Relaxed structures from a DFT study of Ti on Hf's site next to interstitial H in HfZrO4 (Pc); polar orthorhombic phase, Hf and Zr in alternate (001) planes

They can include metastable forms, forms that only their symmetry keeps from distorting, and reference structures, such as a clean host or a free molecule. Many lattices were held, and may come from another functional. Learned potentials proposed many of the starting structures, and made any amorphous part.

A supercell with the defect (1 H, 15 Hf, 64 O, 1 Ti and 16 Zr atoms, net moment 1 μB), relaxed in r2SCAN:
97
Lattice="10.5309 0 -0.0159 -0.0154 5.0511 10.1562 5.2654 -10.1022 -0.008" pbc="T T T"
Hf 13.339 -6.221 -0.018
Hf 10.696 -3.892 -0.009
Hf 8.082 -1.18 -0.006
O 6.683 -5.251 1.244
O 11.948 -5.246 1.245
O 1.407 -0.218 1.237
O 6.681 -0.196 1.249
O 4.051 -4.856 1.253
O 9.312 -4.878 1.261
O 4.047 0.179 1.25
O 9.317 0.189 1.258
O 5.957 -7.955 1.841
O 11.208 -7.95 1.812
O 8.58 -7.235 1.796
O 13.853 -7.213 1.803
O 5.945 -2.892 1.809
O 11.203 -2.898 1.814
O 3.311 -2.16 1.815
O 8.577 -2.166 1.821
Zr 2.477 1.135 2.433
Zr 5.121 -6.218 2.531
Zr 7.74 -3.898 2.548
Zr 12.998 -3.877 2.513
Zr 5.109 -1.202 2.542
Zr 10.36 -1.193 2.538
Zr 7.732 1.184 2.52
Zr 10.35 -6.249 2.562
O 6.495 -5.227 3.793
O 11.771 -5.244 3.801
O 3.864 -4.863 3.81
O 9.151 -4.839 3.82
O 6.476 -0.181 3.809
O 1.213 -0.136 3.807
O 3.819 0.22 3.815
O 9.101 0.191 3.818
O 12.429 -2.852 4.34
O 12.457 -7.907 4.353
O 9.793 -7.232 4.38
O 15.123 -7.237 4.359
O 7.17 -2.854 4.36
O 4.54 -2.183 4.37
O 9.813 -2.166 4.381
O 1.98 2.211 4.452
H 2.757 1.738 4.791
Hf 13.345 -6.214 5.056
Hf 5.457 -3.901 5.068
Hf 10.698 -3.883 5.054
Hf 2.8 -1.184 5.074
Hf 8.053 -1.178 5.077
Hf 10.642 1.146 5.09
Hf 5.456 1.196 5.07
Ti 8.152 -6.085 5.154
O 6.667 -5.239 6.339
O 11.942 -5.239 6.313
O 14.572 -4.853 6.318
O 6.676 -0.177 6.333
O 11.948 -0.175 6.311
O 4.037 0.22 6.323
O 9.303 0.187 6.338
O 9.307 -4.8 6.357
O 5.941 -2.875 6.888
O 11.216 -2.884 6.882
O 3.303 -2.15 6.894
O 8.561 -2.144 6.905
O 11.185 2.139 6.908
O 5.945 2.169 6.894
O 3.292 2.927 6.892
O 8.577 2.888 6.877
Zr 10.348 -6.224 7.587
Zr 15.641 -6.232 7.585
Zr 7.721 -3.876 7.601
Zr 12.997 -3.872 7.599
Zr 5.092 -1.172 7.601
Zr 10.364 -1.194 7.611
Zr 2.461 1.206 7.628
Zr 7.727 1.191 7.619
O 6.48 -5.243 8.886
O 11.75 -5.244 8.872
O 9.116 -4.863 8.89
O 14.382 -4.862 8.879
O 6.48 -0.194 8.885
O 11.747 -0.194 8.879
O 3.846 0.19 8.889
O 9.113 0.191 8.891
O 12.433 -2.867 9.437
O 4.533 -2.186 9.442
O 9.801 -2.193 9.433
O 7.165 2.184 9.445
O 4.529 2.854 9.431
O 9.798 2.86 9.443
O 7.163 -2.878 9.467
O 1.894 2.177 9.459
Hf 5.414 -3.882 10.142
Hf 10.7 -3.885 10.135
Hf 8.062 -1.179 10.141
Hf 5.428 1.168 10.145
Hf 2.801 3.863 10.133

A supercell with the defect (1 H, 15 Hf, 64 O, 1 Ti and 16 Zr atoms, net moment 1 μB), relaxed in HSE06:
97
Lattice="10.5309 0 -0.0159 -0.0154 5.0511 10.1562 5.2654 -10.1022 -0.008" pbc="T T T"
Hf 5.428 -8.927 -0.006
Hf 10.715 -8.931 -0.008
Hf 8.077 -6.236 -0.005
Hf 13.339 -6.225 -0.01
Hf 5.444 -3.878 -0.001
Hf 10.696 -3.887 -0.001
Hf 8.083 -1.185 0.006
O 6.694 -5.24 1.25
O 11.961 -5.233 1.25
O 1.421 -0.207 1.241
O 4.062 -4.866 1.259
O 9.323 -4.889 1.267
O 6.694 -0.183 1.255
O 4.057 0.17 1.26
O 9.33 0.177 1.266
O 5.971 -7.938 1.829
O 11.222 -7.931 1.798
O 8.594 -7.251 1.784
O 13.865 -7.229 1.787
O 5.959 -2.875 1.795
O 11.215 -2.882 1.801
O 3.323 -2.176 1.803
O 8.59 -2.182 1.809
Zr 2.474 1.134 2.438
Zr 5.114 -6.216 2.539
Zr 12.993 -3.873 2.522
Zr 10.357 -1.196 2.549
Zr 7.729 1.187 2.53
Zr 10.348 -6.249 2.57
Zr 7.737 -3.897 2.558
Zr 5.104 -1.206 2.552
O 6.469 -5.203 3.787
O 11.755 -5.232 3.804
O 3.845 -4.875 3.813
O 9.137 -4.85 3.823
O 6.459 -0.169 3.811
O 1.193 -0.123 3.805
O 3.8 0.207 3.818
O 9.085 0.18 3.823
O 12.452 -7.896 4.338
O 15.117 -7.247 4.343
O 7.162 -2.841 4.345
O 12.418 -2.839 4.323
O 7.246 -7.89 4.431
O 9.795 -7.244 4.365
O 4.531 -2.193 4.354
O 9.803 -2.177 4.367
H 2.75 1.734 4.78
Hf 13.343 -6.218 5.066
Hf 5.456 -3.894 5.078
Hf 10.695 -3.879 5.063
Hf 2.799 -1.189 5.085
Hf 8.052 -1.183 5.087
Hf 10.64 1.15 5.101
Hf 5.458 1.202 5.081
Ti 8.161 -6.098 5.171
O 6.68 -5.223 6.343
O 11.954 -5.228 6.321
O 14.583 -4.864 6.325
O 6.69 -0.165 6.341
O 11.96 -0.163 6.315
O 4.052 0.209 6.33
O 9.317 0.175 6.347
O 9.32 -4.816 6.365
O 5.954 -2.857 6.877
O 11.227 -2.868 6.869
O 3.315 -2.165 6.882
O 8.573 -2.162 6.894
O 0.668 2.156 6.912
O 5.96 2.186 6.884
O 3.308 2.911 6.894
O 8.591 2.871 6.863
Zr 10.348 -6.226 7.602
Zr 15.637 -6.233 7.593
Zr 7.717 -3.874 7.611
Zr 12.991 -3.868 7.609
Zr 5.089 -1.17 7.611
Zr 10.36 -1.199 7.623
Zr 2.456 1.209 7.636
Zr 7.725 1.195 7.629
O 6.464 -5.231 8.887
O 11.735 -5.23 8.876
O 9.101 -4.875 8.894
O 14.368 -4.872 8.882
O 6.466 -0.182 8.887
O 11.732 -0.183 8.881
O 3.832 0.18 8.892
O 9.099 0.178 8.895
O 12.423 -2.855 9.421
O 4.526 -2.196 9.426
O 9.793 -2.205 9.419
O 1.887 2.187 9.446
O 7.158 2.196 9.431
O 4.524 2.845 9.422
O 9.79 2.849 9.426
O 7.156 -2.869 9.454
Hf 2.801 3.856 10.142

A supercell with the defect (1 H, 15 Hf, 64 O, 1 Ti and 16 Zr atoms, net moment 1 μB), relaxed in PBEsol:
97
Lattice="10.5309 0 -0.0159 -0.0154 5.0511 10.1562 5.2654 -10.1022 -0.008" pbc="T T T"
Hf 13.34 -6.222 -0.019
Hf 10.697 -3.892 -0.01
Hf 8.081 -1.181 -0.006
O 1.406 -0.218 1.245
O 6.682 -5.25 1.252
O 11.947 -5.245 1.253
O 4.05 -4.857 1.261
O 9.312 -4.878 1.272
O 6.681 -0.195 1.257
O 4.047 0.178 1.259
O 9.317 0.188 1.266
O 5.963 -7.949 1.838
O 11.212 -7.946 1.81
O 8.585 -7.24 1.791
O 13.859 -7.217 1.8
O 5.95 -2.887 1.803
O 11.209 -2.892 1.809
O 3.316 -2.165 1.811
O 8.582 -2.17 1.819
Zr 2.473 1.136 2.435
Zr 5.118 -6.215 2.531
Zr 7.736 -3.898 2.548
Zr 12.995 -3.877 2.512
Zr 5.107 -1.2 2.542
Zr 10.358 -1.191 2.538
Zr 7.731 1.182 2.52
Zr 10.346 -6.249 2.561
O 6.5 -5.234 3.802
O 11.768 -5.245 3.805
O 3.863 -4.862 3.814
O 9.146 -4.843 3.83
O 6.473 -0.181 3.813
O 1.212 -0.133 3.812
O 3.816 0.223 3.821
O 9.099 0.192 3.823
O 12.454 -7.906 4.346
O 12.428 -2.854 4.333
O 7.251 -7.884 4.443
O 9.783 -7.228 4.379
O 15.122 -7.235 4.354
O 7.169 -2.855 4.351
O 4.539 -2.182 4.363
O 9.812 -2.167 4.373
H 2.786 1.741 4.778
Hf 13.345 -6.214 5.056
Hf 5.459 -3.902 5.066
Hf 10.7 -3.883 5.054
Hf 2.801 -1.185 5.075
Hf 8.054 -1.179 5.077
Hf 5.457 1.198 5.071
Hf 10.646 1.151 5.092
Ti 8.158 -6.077 5.156
O 6.666 -5.249 6.344
O 11.939 -5.239 6.32
O 14.571 -4.854 6.326
O 6.676 -0.175 6.34
O 11.949 -0.175 6.32
O 4.039 0.217 6.333
O 9.305 0.187 6.346
O 9.3 -4.794 6.367
O 5.946 -2.871 6.88
O 11.219 -2.88 6.877
O 3.308 -2.156 6.891
O 8.565 -2.146 6.902
O 11.189 2.142 6.908
O 5.949 2.173 6.89
O 3.295 2.922 6.869
O 8.58 2.884 6.874
Zr 10.339 -6.224 7.584
Zr 15.636 -6.232 7.587
Zr 7.716 -3.88 7.597
Zr 12.992 -3.874 7.599
Zr 5.09 -1.173 7.601
Zr 10.361 -1.193 7.61
Zr 2.458 1.205 7.625
Zr 7.724 1.19 7.618
O 6.476 -5.242 8.89
O 11.745 -5.246 8.875
O 9.112 -4.863 8.894
O 14.378 -4.862 8.884
O 6.477 -0.195 8.888
O 11.745 -0.194 8.883
O 3.843 0.189 8.893
O 9.111 0.191 8.896
O 12.432 -2.87 9.432
O 4.532 -2.186 9.434
O 9.801 -2.191 9.426
O 7.164 2.182 9.439
O 4.525 2.852 9.418
O 9.797 2.86 9.438
O 7.162 -2.88 9.459
O 1.893 2.176 9.451
Hf 5.414 -3.881 10.142
Hf 10.699 -3.886 10.134
Hf 8.063 -1.181 10.14
Hf 5.427 1.167 10.143
Hf 2.8 3.863 10.134

A supercell with the defect (1 H, 15 Hf, 64 O, 1 Ti and 16 Zr atoms, net moment 1 μB), relaxed in RPBE:
97
Lattice="10.5309 0 -0.0159 -0.0154 5.0511 10.1562 5.2654 -10.1022 -0.008" pbc="T T T"
O 6.668 -5.265 1.242
O 11.931 -5.263 1.243
O 4.036 -4.845 1.25
O 1.39 -0.233 1.235
O 6.666 -0.211 1.246
O 4.035 0.187 1.244
O 9.297 -4.867 1.257
O 9.302 0.2 1.254
O 11.195 -7.963 1.833
O 8.57 -7.225 1.813
O 13.844 -7.202 1.824
O 5.935 -2.906 1.828
O 11.192 -2.911 1.835
O 8.567 -2.156 1.841
O 3.3 -2.149 1.836
O 5.945 -7.966 1.858
Zr 2.471 1.134 2.424
Zr 5.12 -6.215 2.523
Zr 7.737 -3.903 2.537
Zr 12.994 -3.882 2.5
Zr 5.106 -1.2 2.532
Zr 10.357 -1.19 2.528
Zr 7.728 1.179 2.508
Zr 10.347 -6.246 2.55
O 6.52 -5.257 3.794
O 11.784 -5.261 3.791
O 3.88 -4.846 3.8
O 9.162 -4.823 3.808
O 6.486 -0.196 3.8
O 1.228 -0.148 3.8
O 3.831 0.24 3.805
O 9.111 0.206 3.807
O 9.801 -7.202 4.399
O 15.138 -7.215 4.375
O 7.19 -2.875 4.371
O 12.45 -2.875 4.353
O 4.561 -2.161 4.387
O 9.835 -2.142 4.398
O 7.207 2.176 4.374
O 1.99 2.208 4.459
H 2.773 1.726 4.791
Hf 13.346 -6.212 5.046
Hf 10.701 -3.884 5.043
Ti 8.145 -6.073 5.135
Hf 5.461 -3.904 5.057
Hf 2.8 -1.182 5.064
Hf 8.052 -1.176 5.066
Hf 10.643 1.147 5.081
Hf 5.454 1.199 5.058
O 6.652 -5.26 6.334
O 11.925 -5.252 6.309
O 9.288 -4.788 6.347
O 14.557 -4.839 6.314
O 6.658 -0.189 6.329
O 11.932 -0.188 6.31
O 4.02 0.234 6.32
O 9.286 0.202 6.333
O 5.93 -2.888 6.905
O 11.204 -2.897 6.901
O 3.291 -2.139 6.913
O 8.548 -2.132 6.925
O 11.173 2.128 6.928
O 5.932 2.156 6.912
O 3.277 2.938 6.907
O 8.563 2.901 6.898
Zr 10.341 -6.221 7.572
Zr 15.635 -6.229 7.575
Zr 7.716 -3.882 7.587
Zr 12.992 -3.877 7.588
Zr 5.088 -1.168 7.589
Zr 10.361 -1.189 7.598
Zr 2.458 1.205 7.619
Zr 7.722 1.187 7.607
O 6.491 -5.26 8.876
O 11.76 -5.263 8.861
O 9.127 -4.847 8.877
O 14.392 -4.848 8.868
O 6.491 -0.212 8.875
O 11.758 -0.211 8.87
O 3.857 0.204 8.879
O 9.124 0.205 8.88
O 9.822 -2.172 9.446
O 4.548 2.873 9.442
O 7.184 -2.903 9.481
O 12.454 -2.893 9.454
O 4.553 -2.166 9.454
O 1.915 2.153 9.478
O 7.185 2.16 9.46
O 9.818 2.88 9.459
Hf 5.414 -3.884 10.132
Hf 10.7 -3.889 10.123
Hf 8.064 -1.181 10.129
Hf 13.325 -1.17 10.128
Hf 5.428 1.164 10.134
Hf 10.681 1.156 10.137
Hf 2.801 3.865 10.123
Hf 8.066 3.871 10.14
